First-principles data

| Formula | Space group | System | Theory | Remark | Result |
|---|---|---|---|---|---|
| R3m InGaZnO₄ with Sc substituted for 6.25% of the Zn atoms (7.7×10²⁰ cm⁻³) | - | crystal with Ga and Zn in separate layers, periodic array of neutral dopants, at the undoped r2SCAN lattice, no spin-orbit coupling | DFT-r2SCAN | the same calculation in HSE06 missed its lab check | Fermi energy referenced to the VBM 2.805 eV; absorption-edge blueshift 1.064 eV; electron effective mass from the plasma frequency 0.396 m_0; Drude plasma frequency 1.63 eV |
| single Si adatom on Si(100)-(2×1), with one Cl on each dimer atom | - | - | rev-vdW-DF2 | the same calculation in r2SCAN+rVV10 missed its lab check on barriers; the adatom is metastable, as it's lower once it enters or rearranges the surface; it may sink or react before it hops | adatom migration barrier for hopping in the most favorable direction 0.495 eV; hopping barrier in the direction with the second-lowest diffusion barrier 1.410 eV |
| first intermediate in the aqueous cleavage of the Si-N bond of Si(NH2)3-N(SiH3)2 (a cluster model of silicon nitride) by H2O2 (keeping its O-O bond) | - | 3 further explicit waters, etchant at 1 mol/L, associative path; at this point: adduct | B3LYP-D4/C-PCM | - | Si–N distance to the leaving group 1.775 Å; new Si–O bond length 1.794 Å; ∠(new ligand–central atom–leaving group) 89 degrees |
| amorphous indium gallium zinc oxide with an atomic ratio of In:Ga:Zn = 1:4:1 | - | O atom (bonded to 1 In and 2 Ga; 2.94 Å from the defect) at interstitial H (charge +1; as a hydroxyl; nearest metals Ga at 2.4 Å, Zn at 2.5 Å, In at 2.6 Å, In at 2.8 Å and Zn at 3.4 Å) | DFT-r2SCAN | such values missed their lab check; a learned potential made the glass | ¹⁷O quadrupole coupling C_Q (eQV_zz/h) 4.94 MHz; electric field gradient asymmetry parameter 0.38 |
| Al(CH₃)₃* dissociation to Al(CH₃)₂* + CH₃* on Ru(101̄5) with 1.8 acac/nm² preadsorbed | - | 1.69 nm² cell, acac: acetylacetonate | RPBE//rev-vdW-DF2 | the top lies below the separated reactants or products | reaction barrier measured from the adsorbed reactant -0.01 eV; transition-state energy relative to the gas-phase reactant -1.18 eV |
| hafnon (hafnium silicate) | - | (N_{O} + F_{O}) complex, in its lowest form at each charge | DD-r²SCAN | not checked against measurements | relaxation volume of the defect with charge +1, electron chemical potential at the VBM 3.7 Å^3; charge-state +1 relaxation volume, Fermi level pinned to the conduction band edge 7.6 Å^3 |
| germanium dangling bond with two Ge neighbors and one O neighbor, near the interface between Ge(001) and Al₂O₃ | - | 0.9 Å into the Ge from interface 1, the upper (001) face of Ge against Al2O3, total charge 0, reaction: Ge• + HCl → Ge-Cl + H | HSE06 + transition-state theory with a kT/h prefactor | one path at one site in one model; the released atom ends up bonded, not free; not checked against measurements | log10 k_f (k_f in s⁻¹, ZPE-corrected) at 125 °C 10.9; log10 k_f (k_f in s⁻¹, ZPE-corrected) at 400 °C 12.0; zero-point-corrected log10 of the reverse reaction rate in s⁻¹ at 125 °C -1.7; zero-point-corrected log10 of the reverse reaction rate in s⁻¹ at 400 °C 4.5 |
| abstraction reaction W(CH₃)₆ + NH₂ → W(CH₂)(CH₃)₅ + NH₃ in the gas phase | - | - | ωB97M-V//ωB97X-D3(BJ) | this method missed its lab check on activation energies | activation enthalpy at 298 K relative to the separated reactants on the doublet surface 17.4 kJ/mol |
| B2H6 adsorbed on fluorinated rutile SnO2(110), with 4.7 terminal F and 4.7 bridging F per nm² | - | coverage 0.78 per nm², reacted: split into B2H5 (on F) and H (on F), 1 B-H bond opened | rev-vdW-DF2//r²SCAN+rVV10 | not checked against measurements; electrons probably enter the slab's conduction band, so it's sensitive to the cell and method; depends on the slab's thickness; other products may be lower | reactive adsorption energy from the gas (negative if exothermic) -2.11 eV |
| polar o-HfO₂ co-doped on the cation sublattice with La (6.25%) and Ta (6.25%) | - | (001) film at 0% biaxial strain, one quasi-random Hf28La2Ta2O64 cell, uniform polarization reversal with the polar and spacer layers swapping roles | r²SCAN+rVV10 | not checked against measurements | activation barrier for ferroelectric switching 60.8 meV per formula unit; energy difference between the reversed and initial states at fixed dopant positions -3.8 meV per formula unit; spontaneous polarization P_s (half the switched charge along c) 52.0 μC/cm² |
| h-boron nitride | P6₃/mmc, hexagonal | (Vac_{N} + Si_{B}) complex, at the measured lattice, charge -1, spin 1/2, about C2 symmetry, nucleus: N with 2 B at 1.42 to 1.43 Å and 1 Si at 1.86 Å, 1.86 Å from the atom with the most spin, mean of 2 alike | r²SCAN on HSE06 geometries | - | C_Q(¹⁴N) -0.57 MHz; site spin magnetisation (Voronoi-cell integration) 0.025 electrons |
| NaTaO₃ (perovskite) | - | (110) film at -2% biaxial strain, space group Pnma, pseudocubic axes a ≤ b, single domain at 0 K and fixed strain | DFT-PBEsol | the same calculation in r2SCAN+rVV10 missed its lab check; the soft mode is very sensitive to the pseudopotentials | Tr(ε_static)/3 135; out-of-plane static dielectric constant 226; a-axis static dielectric constant 171; zero-frequency dielectric constant for E ∥ b 171; c-axis static dielectric constant 63.0 |
| amorphous Nb2O5 | - | one H2O molecule | transition-state theory on r²SCAN+rVV10 | not checked against measurements; a learned potential made the glass; for the intact gas, which may also react with the glass; uncertain by an order of magnitude or more; a real film may be far more permeable; in some cells one of the path's saddles is unconfirmed, so the barrier may be too low, or a lower path may be missing, or what the saddle joins is unconfirmed, or the barrier is only a lower bound for its path, or the energy may include a settling of the glass | dilute-gas permeability at 200 °C (log10 of the value in mol/(m s Pa), median of 5 cells) -17.5; dilute-gas permeability at 400 °C (log10 of the value in mol/(m s Pa), median of 5 cells) -17.0 |
| H₂PO₄⁻ attack on a WO₂(OH)-OWO₂OH cluster representing WO₃ with W–O bond rupture in aqueous medium | - | 3 further explicit waters, etchant at 1 mol/L, a path on which the metal first binds the new group | ωB97M-V/SMD//B3LYP-D4 | this method missed its lab check; the metal has fewer neighbors than in many solids, so may react far more easily than its film; the metal may hold too few waters; ωB97M-V's barriers on metals are below measured ones; forms with a further bridge, which can be much lower, were left out | effective activation Gibbs energy at 25 °C (maximum rise above the lowest preceding minimum, reactants included) 36.6 kJ/mol; decadic logarithm of the Eyring–Polanyi rate per bond in s⁻¹ at 25 °C with etchant at 1 mol dm⁻³ 6.4 |
| carbon-doped oxide (SiCOH) with one CH3 per Si (amorphous Si₂₂C₂₂O₃₃H₆₆ model) | - | reaction Si-CH3 + H2S → Si-SH + CH4 of one molecule with one Si-CH3 bond, at one 1.85 Å bond picked as typical, with the attacked Si bonded to 3 O and 1 C, and the leaving C to 3 H and 1 Si at angles of 110°, 111° and 112° to the bond, with the molecule beside it, before it reacts | r²SCAN+rVV10 | the glass is a bond-switching model | distance between the attacked Si and the leaving C 1.84 Å; Si···S separation of the attacked centre and the guest molecule's S 4.88 Å; d(S_molecule–H_transferred) 1.35 Å; r(leaving C···transferred H) 3.44 Å |
| AlH(CH₃)Cl* → Al(CH₃)Cl* + H* step on a η2-CuAl(001) slab with Al/Cu termination, Miller indices referred to axes b < c < a | - | - | harmonic transition-state theory on r²SCAN+rVV10//rev-vdW-DF2 | the same calculation in rev-vdW-DF2 missed its lab check on barriers | 200 °C forward rate constant, log10(k/s⁻¹) 4.4; 300 °C forward rate constant, log10(k/s⁻¹) 6.0; 400 °C forward rate constant, log10(k/s⁻¹) 7.1; lg(k_rev/s⁻¹) at 300 °C, site-normalised, unit coverages 9.5; common logarithm of the reaction probability per molecule striking the surface from the gas at 300 °C 0.0 |